r²SCAN+rVV10 gives the reaction O-SiH2I* + NH3 → O-SiH2(NH2)* + HI (co-reactant's ligand exchange; following O-H* + SiH2I2 → O-SiH2I* + HI; the grafted Si is bonded to one O of the surface) on α-cristobalite SiO2(101) with 4.9 single silanols per nm² (1.63 nm² cell) (remark: the saddle covers only part of the step) a Bader atomic charge Q(O) of the reacting atom in the transition-state structure of -1.45 e, a Bader atomic charge Q(Si) of the reacting atom in the transition-state structure of 2.91 e, a Bader atomic charge Q(I) of the reacting atom in the transition-state structure of -0.61 e and a Bader atomic charge Q(N) of the reacting atom in the transition-state structure of -1.29 e.